Computed values

Task: estimate the HSE result for rock salt lead selenide ((001)-plane biaxial strain: +1.6%).
Answer: computed direct band gap 0.967 eV
In experiments on unstrained PbSe (rocksalt, Fm-3m), the smallest direct gap is 0.29 eV (300 K, direct).

Q: What does HSE06@PBE give for ZrSi7C8 [P3m1]?
A: The computed direct band gap is 1.896 eV.

Q: What does GW (G0W0@PBE) give for SnSi2Ge3 [Imm2]?
A: The computed direct band gap is 1.006 eV.

Task: estimate the HSE06@PBE result for ZnCd₂MgSe₄ [I4̄] ((001)-plane biaxial strain: -1.2%).
Answer: computed direct band gap 1.956 eV